First-principles data

| Formula | Symmetry | Case | Theory | Remark | Result |
|---|---|---|---|---|---|
| amorphous In-Ga-Zn oxide (In:Ga:Zn = 2:1:2) | - | O atom (neighbours Zn at 2.04 Å (which has 5 O), Zn at 2.04 Å (5 O), In at 2.11 Å (5 O), In at 2.13 Å (6 O)), defect-free, quenched sample 5 | HSE06 ΔSCF on r²SCAN geometries | not checked against measurements; a learned potential made the glass | core-level O 1s binding-energy shift (relative to its element's mean in the defect-free film) -0.10 eV |
| Os | P6_3/mmc, no. 194 | substrate-free layer, 0.65 nm thick, parallel to the (0001) plane, 3 atomic layers thick, top surface covered by an ordered oxygen overlayer at 7.7 atoms nm⁻², T = 300 K, current ∥ [11-20] | PBEsol + non-self-consistent spin-orbit coupling on rescaled r²SCAN geometries | not checked against measurements | ballistic conductance per width 7.41 G₀/nm; ballistic conductance per cross-sectional area 0.889 ×10¹⁵ S/m²; ratio to the bulk's ballistic conductance per area 0.788; ratio to the bulk's conductivity (at the same constant relaxation time) 0.450; ratio to the clean film's ballistic conductance (along the same crystal direction) 0.611 |
| amorphous In-Zn oxide (In:Zn = 1:2) | - | Zn atom (neighbours O at 1.94, 2.04 and 2.05 Å; H at 1.61 Å; nearest metal Zn at 3.05 Å; 1.61 Å from the defect) at two interstitial H from a split H2 (charge 0; as one H on metal and a hydroxyl; the metals nearest to either H are Zn at 1.6 Å, Zn at 2.4 Å, Zn at 2.4 Å, Zn at 2.5 Å and In at 2.6 Å) | r²SCAN | not checked against measurements; a learned potential made the glass; with the core hole its sign may differ | initial-state Zn 1s binding-energy shift (relative to its element's mean in the defect-free film) 0.09 eV; initial-state Zn 1s binding-energy shift (relative to the same atom without the defect) -0.14 eV |
| amorphous Ga-Zn-O with Ga:Zn = 2:1 | - | O atom (bonded to 1 Ga and 2 Zn; 2.50 Å from the defect) at interstitial H (charge -1; as H on metal; nearest metals Ga at 1.7 Å, Zn at 1.8 Å, Ga at 2.2 Å, Zn at 3.0 Å and Ga at 3.1 Å) | r²SCAN | such values missed their lab check; a learned potential made the glass; usually not the lowest form at this charge; the sign means little, as η is near 1 | quadrupole coupling C_Q of ¹⁷O 4.90 MHz; field-gradient asymmetry η 0.99 |
| bilayer of GaSe-type GaInSe2 (Se-In-Ga-Se from the bottom) on GaSe-type GaInSe2 (Se-Ga-In-Se from the bottom) in AbbA AccA stacking | - | site letters run upward through the stack, cations lowercase and anions uppercase | optB86b-vdW | not checked against measurements; sensitive to the choice of valence shells | energy relative to AbbA BaaB stacking 75.23 meV per unit cell; interlayer spacing between the facing atomic planes 3.738 Å |
| Si3H8 adsorbed on Si-terminated C54-TiSi2(111) precovered with 5.9 I per nm² | - | 1.36 nm² cell | r²SCAN+rVV10//rev-vdW-DF2 | the same calculation in rev-vdW-DF2 missed its lab check on clean surfaces; it may split as it lands; the layer has a lower arrangement that the search missed | adsorption energy (negative if bound) -0.45 eV |
| clean GaN(10-10) surface | - | ordered monolayer of the thiol C11H24OS (R-SH → RS* + H*, R = 11-hydroxyundecyl, H* on a surface anion) | optB88-vdW on rev-vdW-DF2 geometries | this kind of calculation missed its lab check | packing density with the lowest energy per molecule (out of 2.43, 3.04 and 4.06) 4.06 molecules/nm² |
| RuH2(PF3)4* → RuH(PF3)4* + H* step on Al-terminated RuAl(100) at a C2H5 precoverage of 4.3 nm⁻² | - | A = 1.61 nm² | harmonic transition-state theory on rev-vdW-DF2 | this method missed its lab check on clean surfaces' barriers; the program warned about an electronic state; may be too fast, as any rise to the separated fragments isn't counted | log10 of the reaction probability per collision from the gas (300 °C, if the layer doesn't block it) -12.0 |
| Co | P6_3/mmc, no. 194 | step running along the [0001] direction on the (10-10) facet, average over 7-fold coordinated Co atoms (cutoff 2.92 Å) on the unreconstructed (6-1-50) vicinal surface, monolayer-high steps, 13.5 Å wide terraces with closely spaced top two planes, PBEsol minimum-energy edge termination with 7-fold coordinated Co as its least coordinated atom | GGA-PBEsol | - | outward displacement from the bulk site (normal to the vicinal surface) -0.10 Å; mean change in its bond lengths from the bulk -2.2 %; centre of its occupied d states (relative to the Fermi level) -2.15 eV; atomic magnetic moment 1.85 μB |
| rs-AlN with 25 cation% Be and 25 cation% Ge | - | stress-free, Al24Be12Ge12N48 SQS supercell, one configuration | r²SCAN+rVV10 | this method missed its lab check | energy relative to the wurtzite phase 593.2 meV per formula unit |
| (101) face of α-cristobalite (SiO2) bearing 4.9 single silanols (≡Si–OH) per square nanometre | - | reaction O-Ta(NMe2)4* + OH → O-Ta(NMe2)3(NMeCH2)* + H2O (hydrogen abstraction by a radical; following O-H* + Ta(NMe2)5 → O-Ta(NMe2)4* + HNMe2; the grafted Ta is bonded to one O of the surface), simulation cell of area 1.63 nm² | r²SCAN+rVV10 | not checked against measurements; no saddle was found | activation barrier (from the start of the path) 0.00 eV; overall barrier (largest rise from any state to a later one, desorption included) 0.26 eV |
| amorphous In-Ga-O with In:Ga = 1:5 | - | hydroxyl's O at interstitial H (charge +1) | LAK ΔSCF on r²SCAN geometries | a learned potential made the glass; some sites include a lasting rearrangement of the glass | scatter (1σ) of the core-level O 1s binding-energy shift (over 32 sites) 0.41 eV |